First-principles data

compound, system, theory, remark, E_B(Hf 4f7/2) − E_B(substrate Hf 4f7/2) [eV]
bare monoclinic-phase HfO2 (001) substrate, "surface Hf atom (bonded to 6 O, and to C of the adsorbate; 0.8 Å below the adsorbate-free surface's top heavy atom) beside reacted AlEt3 (split into C4H10Al (on Hf and O) and C2H5 (on Hf)), adsorbed at a surface density of 0.95 × 10¹⁴ per cm²", HSE06 ΔSCF on r²SCAN+rVV10 geometries, "its lab check passed, but had no case like this; the surface is metastable, as it has a lower form; other products may be lower; less sure for a transition metal in a compound", 0.04